First-principles data

| Formula | Case | Method | Remark | Contact hyperfine parameter for O-17 [MHz] | Smallest-magnitude principal component of the oxygen-17 hyperfine interaction [MHz] | Principal value of A(¹⁷O) with the second-largest magnitude [MHz] | ¹⁷O hyperfine tensor eigenvalue of greatest magnitude [MHz] |
|---|---|---|---|---|---|---|---|
| a-In-Ga-O (cation ratio In:Ga = 1:2) | O atom (neighbours Ga at 1.80 Å (which has 3 O), In at 2.10 Å (6 O), In at 2.24 Å (7 O); 2.86 Å from the defect) at an O vacancy with one H 2.4 Å away (charge 0; as H on metal; the missing O was bonded to 2 In and 1 Ga; the metals nearest to the vacant site are Ga at 1.7 Å, In at 2.0 Å, In at 2.6 Å, In at 3.1 Å and Ga at 3.5 Å) | HSE06 on r2SCAN geometries | not checked against measurements; a learned potential made the glass; this form is never the stable one in HSE06 | -49.5 | -38.9 | -39.2 | -70.5 |
| amorphous mixed oxide of indium, gallium and zinc in the atomic proportions 1:1:2 | O atom (neighbours Ga at 1.86 Å (which has 4 O), Ga at 1.89 Å (3 O), Zn at 1.91 Å (4 O); 3.02 Å from the defect) at an O vacancy holding one H (charge 0; as H on metal; the missing O was bonded to 1 In, 1 Ga and 1 Zn; nearest metals In at 2.0 Å, Zn at 2.2 Å, Ga at 2.4 Å, Zn at 3.1 Å and Zn at 3.2 Å) | r²SCAN | not checked against measurements; a learned potential made the glass; it may ionize in a larger cell; this form is never the stable one in HSE06 | -53.1 | -46.1 | -46.5 | -66.8 |
| amorphous mixed oxide of indium, gallium and zinc in the atomic proportions 3:1:1 | O atom (neighbours In at 2.12 Å (which has 4 O), In at 2.21 Å (6 O), In at 2.26 Å (5 O), In at 2.27 Å (6 O); 2.71 Å from the defect) at an O vacancy holding one H (charge 0; as H on metal; the missing O was bonded to 3 In; nearest metals In at 2.0 Å, In at 2.1 Å, In at 2.1 Å, Ga at 3.5 Å and In at 3.8 Å) | LAK on r2SCAN geometries | not checked against measurements; a learned potential made the glass; it may ionize in a larger cell; this form is never the stable one in HSE06 | -64.7 | -55.2 | -55.7 | -83.2 |
| amorphous mixed oxide of indium, gallium and zinc in the atomic proportions 4:1:1 | O atom (neighbours Ga at 1.90 Å (which has 3 O), In at 2.12 Å (5 O), In at 2.47 Å (6 O); 3.36 Å from the defect) at an O vacancy holding one H (charge 0; as H on metal; the missing O was bonded to 3 In; nearest metals In at 1.9 Å, In at 2.3 Å, In at 2.8 Å, In at 3.1 Å and Ga at 3.1 Å) | LAK on r2SCAN geometries | not checked against measurements; a learned potential made the glass; the structure isn't a minimum in HSE06; this form is never the stable one in HSE06 | -72.0 | -55.0 | -56.0 | -105 |
| a-Ga-Zn-O (cation ratio Ga:Zn = 2:1) | O atom (neighbours Ga at 1.87 Å (which has 4 O), Ga at 1.90 Å (5 O), Ga at 1.91 Å (3 O); 4.31 Å from the defect) at an O vacancy holding one H (charge 0; as H on metal; the missing O was bonded to 2 Ga and 2 Zn; nearest metals Zn at 1.9 Å, Ga at 2.0 Å, Zn at 2.4 Å, Ga at 2.4 Å and Zn at 3.4 Å) | HSE06 on r2SCAN geometries | not checked against measurements; a learned potential made the glass; it may ionize in a larger cell; this form is never the stable one in HSE06 | -131 | -116 | -117 | -161 |
| amorphous mixed oxide of indium, gallium and zinc in the atomic proportions 5:1:3 | O atom (neighbours In at 2.09 Å (which has 5 O), In at 2.09 Å (4 O), In at 2.20 Å (6 O), Zn at 2.21 Å (5 O); 2.74 Å from the defect) at an O vacancy with one H 2.3 Å away (charge 0; as H on metal; the missing O was bonded to 3 In and 1 Zn; the metals nearest to the vacant site are In at 1.9 Å, In at 2.0 Å, In at 2.7 Å, Zn at 2.7 Å and In at 3.4 Å) | r²SCAN | not checked against measurements; a learned potential made the glass; the structure isn't a minimum in HSE06; this form is never the stable one in HSE06 | -35.8 | -26.4 | -26.6 | -54.4 |
| amorphous Ga-Zn oxide (Ga:Zn = 1:5) | O atom (neighbours Ga at 1.91 Å (which has 3 O), Zn at 1.92 Å (3 O), Zn at 2.04 Å (4 O), Zn at 2.33 Å (5 O); 3.12 Å from the defect) at an O vacancy holding one H (charge 0; as H on metal; the missing O was bonded to 1 Ga and 2 Zn; nearest metals Ga at 1.8 Å, Zn at 1.9 Å, Zn at 1.9 Å, Zn at 3.2 Å and Zn at 3.3 Å) | HSE06 on r2SCAN geometries | not checked against measurements; a learned potential made the glass; it may ionize in a larger cell; this form is never the stable one in HSE06 | -98.0 | -85.0 | -85.0 | -123 |
| a-Ga-Zn-O (cation ratio Ga:Zn = 1:1) | O atom (neighbours Ga at 1.83 Å (which has 4 O), Ga at 1.86 Å (4 O), Zn at 2.09 Å (3 O); 3.44 Å from the defect) at an O vacancy holding one H (charge 0; as H on metal; the missing O was bonded to 1 Ga and 3 Zn; nearest metals Zn at 1.8 Å, Ga at 1.9 Å, Zn at 1.9 Å, Zn at 2.0 Å and Zn at 3.7 Å) | HSE06 on r2SCAN geometries | not checked against measurements; a learned potential made the glass; it may ionize in a larger cell; this form is never the stable one in HSE06 | -93.0 | -86.0 | -86.0 | -107 |
| amorphous In-Zn oxide (In:Zn = 5:1) | O atom (neighbours In at 2.08 Å (which has 4 O), In at 2.22 Å (6 O), In at 2.35 Å (6 O), In at 2.35 Å (6 O); 3.2 Å from the defect) at an O vacancy holding one H (charge 0; as H on metal; the missing O was bonded to 3 In; nearest metals In at 2.1 Å, In at 2.1 Å, In at 2.2 Å, In at 3.1 Å and Zn at 3.5 Å) | LAK on r2SCAN geometries | not checked against measurements; a learned potential made the glass; the structure isn't a minimum in HSE06; it may ionize in a larger cell; this form is never the stable one in HSE06 | -43.9 | -32.3 | -33.0 | -66.5 |
| amorphous mixed oxide of indium, gallium and zinc in the atomic proportions 2:1:3 | O atom (neighbours Zn at 2.06 Å (which has 4 O), In at 2.20 Å (5 O), In at 2.24 Å (5 O), In at 2.53 Å (6 O), In at 2.54 Å (6 O); 2.89 Å from the defect) at an O vacancy with one H 2.1 Å away (charge 0; as H on metal; the missing O was bonded to 2 In, 1 Ga and 1 Zn; the metals nearest to the vacant site are In at 1.7 Å, In at 1.8 Å, Ga at 2.5 Å, Zn at 2.6 Å and Zn at 3.2 Å) | LAK on r2SCAN geometries | not checked against measurements; a learned potential made the glass; this form is never the stable one in HSE06 | -31.9 | -22.4 | -22.5 | -50.8 |
| amorphous InGaZnO4 of low density (4.75 g/cm³) | O atom (neighbours Zn at 1.86 Å (which has 4 O), Zn at 1.91 Å (4 O), In at 2.05 Å (3 O); 5.09 Å from the defect) at an O vacancy holding one H (charge 0; as H on metal; the missing O was bonded to 1 Ga and 2 Zn; nearest metals Ga at 1.7 Å, Zn at 2.8 Å, Zn at 2.8 Å, In at 3.0 Å and In at 3.6 Å) | r²SCAN | not checked against measurements; a learned potential made the glass; this form is never the stable one in HSE06 | -57.9 | -46.3 | -46.9 | -80.5 |
| amorphous In-Ga-Zn oxide (In:Ga:Zn = 10:1:1) | O atom (neighbours Zn at 1.92 Å (which has 4 O), Ga at 1.94 Å (4 O), In at 2.24 Å (4 O), In at 2.28 Å (5 O); 3.47 Å from the defect) at an O vacancy holding one H (charge 0; as H on metal; the missing O was bonded to 2 In and 1 Ga; nearest metals In at 2.1 Å, Ga at 2.2 Å, In at 2.4 Å, Zn at 3.8 Å and In at 3.9 Å) | HSE06 on r2SCAN geometries | not checked against measurements; a learned potential made the glass; it may ionize in a larger cell; this form is never the stable one in HSE06 | -72.1 | -58.9 | -59.2 | -98.2 |
| amorphous In-Ga-Zn oxide (In:Ga:Zn = 1:4:1) | O atom (neighbours Ga at 1.84 Å (which has 4 O), Ga at 1.85 Å (3 O), Zn at 1.97 Å (4 O); 3.04 Å from the defect) at an O vacancy with one H 4.3 Å away (charge 0; as H on metal; the missing O was bonded to 3 Ga; the metals nearest to the vacant site are Ga at 1.7 Å, Zn at 2.0 Å, In at 2.1 Å, Ga at 3.1 Å and Zn at 3.4 Å) | HSE06 on r2SCAN geometries | not checked against measurements; a learned potential made the glass; this form is never the stable one in HSE06 | -46.5 | -31.3 | -31.9 | -76.2 |
| amorphous In-Ga-Zn oxide (In:Ga:Zn = 1:3:2) | O atom (neighbours Ga at 1.88 Å (which has 3 O), Ga at 1.88 Å (5 O), In at 2.13 Å (5 O); 3.28 Å from the defect) at an O vacancy holding one H (charge 0; as H on metal; the missing O was bonded to 2 Ga and 1 Zn; nearest metals Ga at 2.0 Å, Zn at 2.0 Å, Ga at 2.1 Å, Ga at 3.4 Å and Zn at 3.9 Å) | r²SCAN | not checked against measurements; a learned potential made the glass; this form is never the stable one in HSE06 | -70.2 | -60.9 | -61.6 | -88.1 |
| amorphous In-Ga-Zn oxide (In:Ga:Zn = 5:1:6) | O atom (neighbours Zn at 2.05 Å (which has 4 O), In at 2.15 Å (6 O), In at 2.20 Å (5 O), In at 2.31 Å (5 O); 3.27 Å from the defect) at an O vacancy holding one H (charge 0; as H on metal; the missing O was bonded to 1 In, 1 Ga and 2 Zn; nearest metals Ga at 1.6 Å, In at 2.0 Å, Zn at 2.6 Å, Zn at 2.7 Å and Zn at 2.7 Å) | r²SCAN | not checked against measurements; a learned potential made the glass; it may ionize in a larger cell; this form is never the stable one in HSE06 | -56.7 | -47.0 | -47.1 | -76.0 |
| amorphous In-Ga-Zn oxide (In:Ga:Zn = 2:3:1) | O atom (neighbours Ga at 1.86 Å (which has 4 O), In at 2.10 Å (4 O), In at 2.27 Å (6 O); 3.09 Å from the defect) at an O vacancy with one H 3.0 Å away (charge 0; as H on metal; the missing O was bonded to 2 In, 1 Ga and 1 Zn; the metals nearest to the vacant site are In at 1.9 Å, In at 2.0 Å, In at 2.6 Å, In at 2.9 Å and In at 3.4 Å) | LAK on r2SCAN geometries | not checked against measurements; a learned potential made the glass; the structure isn't a minimum in HSE06; this form is never the stable one in HSE06 | -77.0 | -60.0 | -61.0 | -109 |
| amorphous In-Ga-Zn oxide (In:Ga:Zn = 1:1:4) | O atom (neighbours Ga at 1.87 Å (which has 3 O), Zn at 1.95 Å (4 O), Zn at 1.95 Å (4 O); 3.22 Å from the defect) at an O vacancy with one H 2.5 Å away (charge 0; as H on metal; the missing O was bonded to 1 In, 1 Ga and 2 Zn; the metals nearest to the vacant site are Ga at 1.8 Å, Zn at 2.1 Å, In at 2.4 Å, Zn at 2.5 Å and Ga at 3.3 Å) | HSE06 on r2SCAN geometries | not checked against measurements; a learned potential made the glass; this form is never the stable one in HSE06 | -48.2 | -34.9 | -35.2 | -74.5 |
| amorphous In-Ga-Zn oxide (In:Ga:Zn = 3:2:1) | O atom (neighbours Ga at 1.90 Å (which has 3 O), Ga at 1.90 Å (4 O), In at 2.18 Å (5 O), In at 2.53 Å (6 O); 3.23 Å from the defect) at an O vacancy with one H 3.4 Å away (charge 0; as H on metal; the missing O was bonded to 1 Ga and 3 Zn; the metals nearest to the vacant site are Zn at 1.7 Å, Ga at 1.8 Å, Zn at 2.0 Å, In at 3.2 Å and Ga at 3.5 Å) | r²SCAN | not checked against measurements; a learned potential made the glass; this form is never the stable one in HSE06 | -35.4 | -22.8 | -22.8 | -60.6 |
| a-In-Zn-O (cation ratio In:Zn = 1:2) | O atom (neighbours Zn at 1.96 Å (which has 4 O), Zn at 1.98 Å (4 O), Zn at 2.01 Å (5 O), In at 2.12 Å (4 O); 3.17 Å from the defect) at an O vacancy with one H 2.0 Å away (charge 0; as H on metal; the missing O was bonded to 2 In and 2 Zn; the metals nearest to the vacant site are Zn at 1.9 Å, In at 2.0 Å, In at 2.2 Å, Zn at 3.0 Å and Zn at 3.3 Å) | HSE06 on r2SCAN geometries | not checked against measurements; a learned potential made the glass; it may ionize in a larger cell; this form is never the stable one in HSE06 | -45.1 | -35.4 | -35.4 | -64.6 |
| amorphous In2O3 | O atom (neighbours In at 2.14 Å (which has 5 O), In at 2.21 Å (6 O), In at 2.37 Å (6 O), In at 2.46 Å (5 O), In at 2.65 Å (4 O); 2.51 Å from the defect) at an O vacancy holding one H (charge 0; as H on metal; the missing O was bonded to 4 In; nearest metals In at 2.4 Å, In at 2.5 Å, In at 2.5 Å, In at 2.5 Å and In at 2.6 Å) | r²SCAN | not checked against measurements; a learned potential made the glass; it may ionize in a larger cell; this form is never the stable one in HSE06 | -55.8 | -39.7 | -40.1 | -87.5 |